Calculated properties

crystal; system; functional; remark; result
amorphous InGaZnO4 of low density (4.75 g/cm³); "O atom (bonded to 2 In and 1 Zn; 3.81 Å from the defect) at an O vacancy holding two H (charge +2; as one H on metal and a hydroxyl; the missing O was bonded to 2 In, 1 Ga and 1 Zn; nearest metals Ga at 1.9 Å, In at 2.2 Å, In at 2.6 Å, Zn at 2.6 Å and Zn at 3.5 Å)"; r2SCAN; "such values missed their lab check; a learned potential made the glass"; "¹⁷O quadrupolar coupling constant C_Q 5.11 MHz; asymmetry parameter η of the electric field gradient tensor 0.66"
amorphous InGaO_x (In/Ga = 3/1); "O atom (neighbours Ga at 2.01 Å (which has 5 O), In at 2.18 Å (6 O), In at 2.18 Å (5 O), In at 2.19 Å (6 O); 3.07 Å from the defect) at an O vacancy (charge +2; the missing O was bonded to 3 In and 1 Ga; nearest metals Ga at 1.9 Å, In at 2.3 Å, In at 2.5 Å, In at 2.5 Å and In at 3.4 Å)"; HSE06 on r2SCAN geometries; "such values missed their lab check; a learned potential made the glass; includes a lasting rearrangement of the glass; the sign means little, as η is near 1"; "¹⁷O quadrupolar coupling constant C_Q -1.97 MHz; asymmetry parameter η of the electric field gradient tensor 0.79"
amorphous In-Ga-Zn oxide (In:Ga:Zn = 2:1:1); "O atom (bonded to 2 In and 1 Ga; 3.50 Å from the defect) at an O vacancy (charge 0; the missing O was bonded to 3 In and 1 Zn; nearest metals Zn at 1.7 Å, In at 1.8 Å, In at 2.2 Å, In at 2.6 Å and Zn at 3.5 Å)"; r2SCAN; "such values missed their lab check; a learned potential made the glass"; "¹⁷O quadrupolar coupling constant C_Q 4.65 MHz; asymmetry parameter η of the electric field gradient tensor 0.32"
amorphous Ga-Zn oxide (Ga:Zn = 5:1); O atom (bonded to 3 Ga at 1.84 to 1.88 Å), defect-free, quenched sample 2; HSE06 on r2SCAN geometries; "such values missed their lab check; a learned potential made the glass"; ¹⁷O quadrupolar coupling constant C_Q 5.34 MHz
amorphous mixed oxide of indium, gallium and zinc in the atomic proportions 4:1:1; O atom (bonded to 4 In at 2.13 to 2.29 Å) (the higher in coupling of 2 such), defect-free, quenched sample 4; HSE06 on r2SCAN geometries; "such values missed their lab check; a learned potential made the glass"; ¹⁷O quadrupolar coupling constant C_Q 1.28 MHz
In2O3 in the amorphous phase; O atom (bonded to 4 In at 2.01 to 2.42 Å), defect-free, quenched sample 4; r2SCAN with semicore states; "such values missed their lab check; a learned potential made the glass"; ¹⁷O quadrupolar coupling constant C_Q 2.32 MHz
amorphous InZnO_x (In/Zn = 5/1); O atom (bonded to 3 In at 2.06 to 2.15 Å), defect-free, quenched sample 1; LAK on r2SCAN geometries; "such values missed their lab check; a learned potential made the glass"; ¹⁷O quadrupolar coupling constant C_Q 3.43 MHz
amorphous GaZnO_x (Ga/Zn = 2/1); "O atom (bonded to 3 Ga and 1 Zn; to 2 Ga and 1 Zn without the defect; 2.46 Å from the defect) at an O vacancy holding one H (charge -1; as H on metal; the missing O was bonded to 2 Ga and 1 Zn; nearest metals Ga at 1.4 Å, Zn at 1.5 Å, Ga at 2.1 Å, Zn at 3.1 Å and Ga at 3.3 Å)"; HSE06 on r2SCAN geometries; "such values missed their lab check; a learned potential made the glass; metals trap two of the electrons, and in HSE06 such forms are almost never as stable as charge +1"; ¹⁷O quadrupolar coupling constant C_Q 2.62 MHz
amorphous In-Zn oxide (In:Zn = 1:3); "O atom (bonded to 2 In and 2 Zn; 3.01 Å from the defect) at an O vacancy holding two H (charge 0; as two H on metals; the missing O was bonded to 1 In and 3 Zn; nearest metals Zn at 2.1 Å, Zn at 2.1 Å, Zn at 2.3 Å, In at 2.3 Å and Zn at 3.2 Å)"; HSE06 on r2SCAN geometries; "such values missed their lab check; a learned potential made the glass"; ¹⁷O quadrupolar coupling constant C_Q 3.85 MHz
amorphous In-Ga oxide (In:Ga = 2:1); "O atom (bonded to 3 In; to 3 In and 1 Ga without the defect; 1.54 Å from the defect) at interstitial H (charge +1; as a hydroxyl; nearest metals Ga at 2.3 Å, Ga at 2.5 Å, In at 2.7 Å, In at 3.1 Å and In at 3.3 Å)"; LAK on r2SCAN geometries; "such values missed their lab check; a learned potential made the glass; includes a lasting rearrangement of the glass; the sign means little, as η is near 1"; ¹⁷O quadrupolar coupling constant C_Q 2.08 MHz
amorphous mixed oxide of indium, gallium and zinc in the atomic proportions 1:3:2; "O atom (bonded to 1 In, 1 Ga and 1 Zn; 1.83 Å from the defect) at interstitial H (charge -1; as a hydroxyl; nearest metals Ga at 2.5 Å, Zn at 2.5 Å, Ga at 2.6 Å, In at 3.0 Å and Zn at 3.4 Å)"; HSE06 on r2SCAN geometries; "such values missed their lab check; a learned potential made the glass; metals trap two of the electrons, and in HSE06 such forms are almost never as stable as charge +1"; ¹⁷O quadrupolar coupling constant C_Q 3.93 MHz
amorphous InGaO_x (In/Ga = 1/2); O atom (bonded to 1 In and 2 Ga at 1.92 to 2.09 Å), defect-free, quenched sample 1; HSE06 on r2SCAN geometries; "such values missed their lab check; a learned potential made the glass"; ¹⁷O quadrupolar coupling constant C_Q 3.89 MHz
amorphous mixed oxide of indium, gallium and zinc in the atomic proportions 5:1:6; "O atom (bonded to 1 In and 2 Zn; 2.80 Å from the defect) at an O vacancy holding one H (charge +1; as H on metal; the missing O was bonded to 2 In and 2 Zn; nearest metals Zn at 1.9 Å, In at 2.0 Å, In at 2.2 Å, Zn at 2.4 Å and Zn at 3.0 Å)"; r2SCAN; "such values missed their lab check; a learned potential made the glass"; "¹⁷O quadrupolar coupling constant C_Q 3.73 MHz; asymmetry parameter η of the electric field gradient tensor 0.45"
amorphous mixed oxide of indium, gallium and zinc in the atomic proportions 5:1:3; "O atom (bonded to 3 In and 1 Zn; 3.58 Å from the defect) at interstitial H (charge +1; as a hydroxyl; nearest metals Zn at 2.2 Å, Ga at 2.5 Å, In at 2.7 Å, In at 2.7 Å and In at 2.7 Å)"; LAK on r2SCAN geometries; "such values missed their lab check; a learned potential made the glass; the structure isn't a minimum in HSE06"; ¹⁷O quadrupolar coupling constant C_Q -2.33 MHz
amorphous mixed oxide of indium, gallium and zinc in the atomic proportions 3:1:1; O atom (bonded to 3 In at 2.06 to 2.08 Å), defect-free, quenched sample 4; HSE06 on r2SCAN geometries; "such values missed their lab check; a learned potential made the glass"; ¹⁷O quadrupolar coupling constant C_Q 5.64 MHz
amorphous In-Ga-Zn oxide (In:Ga:Zn = 1:2:1); O atom (bonded to 1 In and 2 Ga at 1.80 to 2.12 Å), defect-free, quenched sample 2; r2SCAN; "such values missed their lab check; a learned potential made the glass"; "¹⁷O quadrupolar coupling constant C_Q 4.38 MHz; asymmetry parameter η of the electric field gradient tensor 0.84"
amorphous mixed oxide of indium, gallium and zinc in the atomic proportions 3:1:2; O atom (bonded to 2 In, 1 Ga and 1 Zn at 1.95 to 2.43 Å), defect-free, quenched sample 2; r2SCAN; "such values missed their lab check; a learned potential made the glass"; "¹⁷O quadrupolar coupling constant C_Q 2.60 MHz; asymmetry parameter η of the electric field gradient tensor 0.88"
amorphous mixed oxide of indium, gallium and zinc in the atomic proportions 2:2:1; "O atom (bonded to 2 In and 1 Ga; 3.47 Å from the defect) at interstitial H (charge -1; as H on metal; nearest metals In at 1.7 Å, In at 3.1 Å, In at 3.2 Å, Ga at 3.4 Å and Ga at 3.5 Å)"; LAK on r2SCAN geometries; "such values missed their lab check; a learned potential made the glass; usually not the lowest form at this charge; includes a lasting rearrangement of the glass"; ¹⁷O quadrupolar coupling constant C_Q 4.76 MHz
amorphous mixed oxide of indium, gallium and zinc in the atomic proportions 3:2:1; "O atom (bonded to 1 In, 2 Ga and 1 Zn; 3.50 Å from the defect) at interstitial H (charge -1; as a hydroxyl; nearest metals Ga at 2.4 Å, In at 2.8 Å, In at 2.9 Å, In at 3.1 Å and Ga at 3.1 Å)"; r2SCAN; "such values missed their lab check; a learned potential made the glass; metals trap two of the electrons, and in HSE06 such forms are almost never as stable as charge +1; includes a lasting rearrangement of the glass"; "¹⁷O quadrupolar coupling constant C_Q -2.40 MHz; asymmetry parameter η of the electric field gradient tensor 0.50"
amorphous mixed oxide of indium, gallium and zinc in the atomic proportions 10:1:1; "O atom (bonded to 4 In; 2.92 Å from the defect) (the higher in coupling of 2 such) at an O vacancy holding two H (charge +2; as one H on metal and a hydroxyl; the missing O was bonded to 4 In; nearest metals In at 2.1 Å, In at 2.2 Å, In at 2.3 Å, In at 2.3 Å and In at 3.4 Å)"; HSE06 on r2SCAN geometries; "such values missed their lab check; a learned potential made the glass"; ¹⁷O quadrupolar coupling constant C_Q 2.01 MHz
amorphous InGaO_x (In/Ga = 1/1); O atom (bonded to 2 In and 1 Ga at 1.89 to 2.21 Å), defect-free, quenched sample 2; LAK on r2SCAN geometries; "such values missed their lab check; a learned potential made the glass"; ¹⁷O quadrupolar coupling constant C_Q 2.64 MHz
Ga2O3 in the amorphous phase; "O atom (bonded to 3 Ga; 3.89 Å from the defect) at interstitial H (charge -1; as a hydroxyl; nearest metals Ga at 2.2 Å, Ga at 2.7 Å, Ga at 3.0 Å, Ga at 3.2 Å and Ga at 3.3 Å)"; LAK on r2SCAN geometries; "such values missed their lab check; a learned potential made the glass; metals trap two of the electrons, and in HSE06 such forms are almost never as stable as charge +1; includes a lasting rearrangement of the glass"; ¹⁷O quadrupolar coupling constant C_Q 4.95 MHz
amorphous InZnO_x (In/Zn = 1/1); "O atom (bonded to 2 In and 2 Zn; 2.80 Å from the defect) at interstitial H (charge -1; as H on metal; nearest metals Zn at 1.7 Å, In at 1.8 Å, Zn at 2.5 Å, In at 2.8 Å and Zn at 3.3 Å)"; HSE06 on r2SCAN geometries; "such values missed their lab check; a learned potential made the glass; usually not the lowest form at this charge; the sign means little, as η is near 1"; ¹⁷O quadrupolar coupling constant C_Q -3.53 MHz
amorphous GaZnO_x (Ga/Zn = 1/1); "O atom (bonded to 1 Ga and 3 Zn; 2.39 Å from the defect) at an O vacancy (charge +2; the missing O was bonded to 2 Ga and 1 Zn; nearest metals Ga at 1.9 Å, Ga at 2.0 Å, Zn at 2.2 Å, Zn at 3.1 Å and Ga at 3.2 Å)"; LAK on r2SCAN geometries; "such values missed their lab check; a learned potential made the glass"; ¹⁷O quadrupolar coupling constant C_Q -3.26 MHz